DFT results

When orthorhombic potassium carbide KC (Immm) is calculated with TPSS (remark: doubtful: it includes the strain energy of another functional's geometry), the ΔE (vs. I41/acd phase) is 1.740 meV atom⁻¹.